Simulation summary

## monoclinic Li$_{3}$CoMnO$_{5}$ (space group C2/m)
r²SCAN+U results
formation energy: -1.98 eV per atom

## MnTiCl4 (space group C2/c)
r²SCAN+U results
formation energy: -1.68 eV per atom

## Ba2GaO3Cl (space group P4/nmm)
r²SCAN+rVV10 results
formation energy: -2.74 eV per atom

## hexagonal Eu$_{2}$BiAs (space group P6$_{3}$/mmc)
r²SCAN results
formation energy: -1.13 eV per atom

## triclinic BaSn$_{2}$S$_{5}$ (space group P1)
r²SCAN+rVV10 results
formation energy: -0.94 eV per atom

## orthorhombic Si$_{2}$As$_{2}$Te (space group Imm2)
r²SCAN results
formation energy: -0.04 eV per atom

## trigonal NaBaAu$_{2}$Sb$_{2}$ (space group P$\bar{3}$m1)
r²SCAN+rVV10 results
formation energy: -0.69 eV per atom

## Sc3Te (space group Pm-3n)
PBE results
formation energy: -0.42 eV per atom

## triclinic Ca$_{2}$Cu$_{3}$Mn$_{3}$O$_{12}$ (space group P$\bar{1}$)
r²SCAN+U results
formation energy: -1.78 eV per atom

## hexagonal KAgS (space group P6$_{3}$/mmc)
r²SCAN+rVV10 results
formation energy: -0.79 eV per atom

## Cs2KZn3As3 (space group P63/mcm)
r²SCAN results
formation energy: -0.56 eV per atom

## FeSc2CrN4 (space group Fmmm)
HSE06+D3 results
formation energy: -1.36 eV per atom

## orthorhombic AgTaS$_{3}$ (space group Cmcm)
PBE results
formation energy: -0.68 eV per atom

## orthorhombic NiPdPt (space group Pmmm)
PBE results
formation energy: -0.02 eV per atom

## rhombohedral Mg$_{2}$AlTaO$_{6}$ (space group R3)
PBE results
formation energy: -2.83 eV per atom

## tetragonal La$_{2}$Ni$_{2}$O$_{5}$ (space group P4/mmm)
r²SCAN results
formation energy: -2.47 eV per atom